First-principles data

crystal  symmetry  system  theory  remark  result
L12 NbRu3  Pm-3m  Cr substituting for Ru, 1 in 24  PBEsol  -  DOS within ~0.4 eV of E_F 1.111 states/eV per atom; spin polarization P close to the Fermi level 0.62 %; highest spin moment of any atom 1.591 μB
(11-20) InGaO2 surface  R-3m, #166  film thickness 4.5 Å  SevenNet-0 (machine-learned potential)  -  E_surf 0.69 J/m^2
Ca6S5  C2/m, #12  S-site Sb (site 3 of 3), 1 out of 15  r2SCAN  -  total spin magnetic moment of the cell 1 μB; highest spin moment of any atom 0.030 μB
Hg6S2Se3Te  P-4m2  neutral Hg vacancy (site 2 of 3), 24-atom cell  r2SCAN  -  average outward displacement of the defect's nearest neighbors -0.422 Å; maximum change in position of a host atom 1.229 Å
SrAuP  -  (100) film, about 8 Å thick (on the ordered crystal's own axes)  MS1  -  DOS within ~0.2 eV of E_F 0.350 states/eV per atom
(100) Zr2AgAl2 surface  P4/mbm, #127  film thickness 16.6 Å  r2SCAN  -  work function φ 3.79 eV
Mg4SeSTe2  I-4  -  SCAN0  -  calculated bandgap energy 4.28 eV
BaMg6Zn4  P-6m2, #187  neutral Zn monovacancy (9-fold site), calculated in a cell of 33 atoms  r2SCAN  -  DOS within ~0.4 eV of E_F 0.407 states/eV per atom
MgAlFe2Ni4C2  I4/mmm, #139  -  PBEsol  -  K_0 222 GPa
RbAgZnS2  Cmme, #67  -  r2SCAN  -  effective mass of electrons 0.37 mₑ
Mg5HgO6  C2/m, #12  -  HSE06+D3(BJ)  -  calculated bandgap energy 3.07 eV
(010) AgHg2InS4 surface  Cm, #8  film thickness 4.1 Å  HSEsol  -  E_vac − E_VBM 6.54 eV
(100) Ta3Mo5 surface  I4/mmm, #139  film thickness 11.2 Å  vdW-DF2  doubtful: it includes the strain energy of another functional's geometry  E_surf 2.41 J/m^2
(11-20) MgCd2STe2 surface  P3m1, #156  film thickness 8.8 Å  HSE06  -  calculated minimum vertical band gap 2.510 eV
Ba7Bi3O2  I4/mmm, #139  neutral O monovacancy, 24 atoms per supercell, pure elements as reference  HSE06  doubtful: it includes the strain energy of another functional's geometry  E_form 6.21 eV
RuNi4Al5  P4/mmm  Ga substituting for Al (site 3 of 3), 1 in 20  PBEsol  -  DOS within ~0.4 eV of E_F 0.452 states/eV per atom
Mg3Y3Ir2Zn  P31m, #157  neutral Y monovacancy, calculated in a cell of 27 atoms  PBEsol  -  DOS within ~0.4 eV of E_F 0.624 states/eV per atom
HfZr3N4  P-6m2  neutral Zr vacancy (site 1 of 2), 32-atom cell, from the pure elements  OFR2  doubtful: it includes the strain energy of another functional's geometry  E_form 4.32 eV
Be2GeSiAsP3  P1, #1  -  PBEsol  -  hole effective mass (harmonic mean over directions) 0.260 mₑ; isotropic shear modulus μ (Hill approximation) 63.80 GPa; modulus of elasticity (Hill average) 154.8 GPa; maximum zone-centre vibrational frequency of the computational cell 608.3 cm-1; E_mix (ref. Be2GeSiP4 and Be2GeSiAs4, both I-4) 3.577 meV per atom; Hill-averaged Poisson ratio 0.213
(110) Sc2InAlN4 surface  P4mm, #99  film thickness 8.9 Å  r²SCAN+D3(BJ)  -  E_vac − E_VBM 4.00 eV
SnZrBr6  R-3  (11-20) surface, 17.1 Å film  rMS-RPBEl  -  E_vac − E_VBM 6.57 eV
stannite copper zinc germanium sulfide  -  S-site Sn, doped with 12.5% tin  r2SCAN  -  unit-cell parameter a 5.348 Å; lattice parameter c 10.90 Å; average distance from the dopant site to its 4 nearest neighbors 2.574 Å; relative change in mean atomic volume 5.060 %
potassium nitrite (KNO2)  P21/c, #14  (010) surface, film thickness 9.5 Å  SevenNet-l3i5 (machine-learned potential)  -  E_surf 0.24 J/m^2
V2TiO5  Cmcm  (010) surface, 9.6 Å film  r2SCAN  -  magnetization M 0.50 Bohr magnetons per atom